First-principles data

* bare m-ZrO2(-111) surface, Si atom (in C3H9Si; bonded to 3 C, and to O of the surface) of the adsorbed product of the step SiMe3(NMe2) → SiMe3* + NMe2*, coverage 0.75 per nm²: r2SCAN+rVV10 (remark: the product may have lower forms) silicon–carbon bond length 1.87 angstrom, Si–O bond length to the surface 1.66 angstrom, z − z(top heavy atom of the adsorbate-free surface) 1.8 angstrom
* Ru(0001), with a quarter layer of O in hcp hollows (2×2), Si atom (in C3H7ClSi; bonded to C and Cl, and to O and Ru of the surface) of reacted Si(nPr)Cl3 (split into C3H7ClSi (on O and Ru) and 2 × Cl (on Ru)), coverage 0.99 per nm²: r2SCAN+rVV10 (remark: other products may be lower) silicon–carbon bond length 1.86 angstrom, silicon–chlorine bond length 2.25 angstrom, Si–O bond length to the surface 1.67 angstrom, Si–Ru bond length to the surface 2.35 angstrom, z − z(top heavy atom of the adsorbate-free surface) 0.9 angstrom